Computed values

When the Bi2Ti2O7 (110) surface (C2/m) (slab thickness = 5.6 Å) is calculated with vdW-DF3-opt2, the E_vac − E_CBM is 4.58 eV. When the Cd2HgTe3 (010) surface (Imm2) (slab thickness = 6.9 Å) is calculated with MS-PBEl, the E_vac − E_CBM is 3.72 eV. When the Sc2S2Te (010) surface (Immm) (slab thickness = 12.6 Å) is calculated with GGA-PBEsol, the E_vac − E_CBM is 4.41 eV. When a 2D sheet of SbSeCl (P6_3mc) (2-layer slab) is calculated with DFT-LDA (remark: doubtful), the E_vac − E_CBM is 5.91 eV.